Computed values

RuScTi in Pmmm by LDA (remark: doubtful: it includes the strain energy of another functional's geometry) → formation energy -0.36 eV/atom
At2Cd in P6_3mc by r2SCAN+rVV10 → formation energy -0.77 eV/atom